First-principles data

| crystal | system | method | remark | Ead (negative = bound) [eV] |
|---|---|---|---|---|
| SiH3N(CH3)2 adsorbed on Co/Si-terminated CoSi(100) precovered with 3.4 CO per nm² | 1.17 nm² cell | RPBE//rev-vdW-DF2 | the same calculation in rev-vdW-DF2 missed its lab check on clean surfaces; an adsorbed state may be short-lived; it may split as it lands | -0.85 |